First-principles data

[r2SCAN+rVV10] phosphosilicate glass (P/Si molar ratio 0.125, simulated as Si32P4O74), reaction Si-O + NH3 → Si-NH2 + H-O of one molecule with one Si-O bond, lowest of all such bonds tested (remark: barely checked against measurements; the glass is a bond-switching model; probably about 0.2 eV too low, to judge by coupled cluster on molecules; a higher saddle may lie on the way): transition-state energy (relative to the free gas and the empty glass) = 0.34 eV
[rev-vdW-DF2//r2SCAN+rVV10] bare Mo(110), reaction [C2H3O]* + Hf(NMe2)4 → NMe2* + [C2H3O]Hf(NMe2)3* (Hf(NMe2)4 = tetrakis(dimethylamido)hafnium) at a full inhibitor layer of acetic acid (bound by AcOH → C2H3O* + O* + ½ H2; 3.9 per nm²), 1.54 nm² cell (remark: not checked against measurements): transition-state energy (relative to the separated reactants) = 0.38 eV, activation barrier (from the adsorbed state) = 1.14 eV, reaction energy (from the separated reactants to the adsorbed products) = -0.25 eV
[r2SCAN+rVV10] amorphous SiO2 with 4.1×10¹⁴ OH/cm², reaction O-H* + HfCp(NMe2)3 → O-Hf(C5H5)(NMe2)2* + HNMe2 (HfCp(NMe2)3 = (cyclopentadienyl)tris(dimethylamido)hafnium) at a full inhibitor layer of trimethoxy(phenyl)silane (bound by SiPh(OMe)3 + H* → SiC8H11O2* + CH4O; 2.1 per nm²), less one molecule per cell,, in-plane cell area 1.45 nm² (remark: not checked against measurements; one patch of a glass that a learned potential made; the reference layer relaxed to a lower form; the slab has a lower form): transition-state energy (relative to the separated reactants) = -0.84 eV, activation barrier (from the adsorbed state) = 0.25 eV, shift of the transition-state energy by the inhibitor (inhibited less uninhibited surface, each at its best site) = 0.76 eV, reaction energy (from the separated reactants to the adsorbed products) = -1.71 eV, reaction energy (from the separated reactants to the separated products) = -1.43 eV
[rev-vdW-DF2//r2SCAN+rVV10] Cu (111), bare, reaction [C4H9S]* + HfCp(NMe2)3 → NMe2* + [C4H9S]Hf(C5H5)(NMe2)2 (HfCp(NMe2)3 = (cyclopentadienyl)tris(dimethylamido)hafnium) at a full inhibitor layer of butanethiol (bound by BuSH → C4H9S* + ½ H2; 6.1 per nm²), less one molecule per cell,, in-plane cell area 1.48 nm² (remark: not checked against measurements; a surface atom is drawn up, over an unknown barrier; an inhibitor lifts off the surface, over an unknown barrier; from a constrained structure, not a true saddle): transition-state energy (relative to the separated reactants) = 2.64 eV, activation barrier (from the adsorbed state) = 3.28 eV